RPBE gives an O vacancy near the interface of amorphous Al2O3 on ZnO(11-20) (5.5 Å into the ZnO from interface 1, total charge 0, reaction: the O vacancy + H2 → 2 H on its cations) (remark: one path at one site in one model; not checked against measurements) an energy of the initial state with respect to the neutral site plus free H2 of 2.36 eV, an energy of the transition state with respect to the neutral site plus free H2 of 2.93 eV and a formation energy of the final state from the neutral site and gas-phase H2 of 1.63 eV.
r2SCAN+rVV10 predicts that a regular Al-O bond near the interface of an amorphous Al2O3 film on monolayer MoS2 (2.1 Å into the amorphous Al2O3 from interface 1, total charge 0, reaction: Al-O + H2 → Al-H + H-O) (remark: one path at one site in one model; may include a change elsewhere in the stack; not checked against measurements) has an energy of the initial state with respect to the neutral site plus free H2 of 0.75 eV and an energy of the transition state with respect to the neutral site plus free H2 of 2.51 eV.
r2SCAN+rVV10 gives vacant O site near the junction of Al2O3 with the (001) surface of Si (2.8 Å into the amorphous Al2O3 from interface 1, the upper (001) face of Si against Al2O3, total charge 0, reaction: the O vacancy + H2 → 2 H on its cations) (remark: one path at one site in one model; not checked against measurements) an energy of the initial state with respect to the neutral site plus free H2 of 0.17 eV, an energy of the transition state with respect to the neutral site plus free H2 of 0.87 eV and a formation energy of the final state from the neutral site and gas-phase H2 of -0.98 eV.
DFT-r2SCAN predicts that a normal C-O bond in the near-interface region of the SiO2/4H-SiC(1-100) stack (0.4 Å into the amorphous SiO2 from interface 1, total charge 0, reaction: C-O + H2 → C-H + H-O) (remark: one path at one site in one model; may include a change elsewhere in the stack; not checked against measurements) has an energy of the initial state with respect to the neutral site plus free H2 of 0.31 eV, an energy of the transition state with respect to the neutral site plus free H2 of 2.70 eV and a formation energy of the final state from the neutral site and gas-phase H2 of -1.28 eV.
DFT-r2SCAN gives a regular Hf–O bond near the interface of orthorhombic-phase Hf0.5Zr0.5O2(100) on amorphous Al2O3 (0.0 Å into the amorphous Al2O3 from interface 1, total charge 0, reaction: among the atoms of Hf-O + H2, a step that breaks Hf-O and H-H and forms Zr-H, Al-H and O-H) (remark: one path at one site in one model; not checked against measurements) an energy of the initial state with respect to the neutral site plus free H2 of 0.29 eV and a formation energy of the final state from the neutral site and gas-phase H2 of 0.95 eV.
DFT-HSE06 gives an O vacancy near the interface of amorphous SiO2 on β-Ga2O3(-201) (5.1 Å into the amorphous SiO2 from interface 1, total charge 0, reaction: Si-Si + H2 → Si-H + H-Si) (remark: one path at one site in one model; the reactants have a lower arrangement; not checked against measurements) an energy of the initial state with respect to the neutral site plus free H2 of 0.55 eV.
RPBE predicts that a regular Si-Si bond near the SiO2/strained-Si0.75Ge0.25(001) interface (lattice-matched in plane to Si) (1.5 Å into the Si0.75Ge0.25 from interface 1, total charge 0, reaction: Si-Si + H2 → Si-H + H-Si) (remark: one path at one site in one model; not checked against measurements) has an energy of the initial state with respect to the neutral site plus free H2 of 1.42 eV, an energy of the transition state with respect to the neutral site plus free H2 of 2.43 eV and a formation energy of the final state from the neutral site and gas-phase H2 of 1.14 eV.